First-principles data

D019 Ni3In, external pressure of 12 GPa by BEEF-vdW → N(E) within ~0.2 eV of E_F 1.078 states/eV per atom, spin polarisation in the vicinity of the Fermi level -38.81 %, largest atomic spin magnetic moment 0.157 μB